DFT results

We ran GGA-PBE on Al3AsP2 (C222_1, no. 20) and found that its calculated band-gap energy is 1.5 eV. We ran GW (G0W0 from PBE) on CuPt-ordered GaAlAs2 (R3m) (+3% uniaxial strain along [1-100]) and found that its calculated band-gap energy is 1.2 eV.